| Compound | System | Theory | Calculated smallest direct gap [eV] |
|---|---|---|---|
| TiPt2S2Se4 | free-standing 2D crystal | SCAN | 0.956 |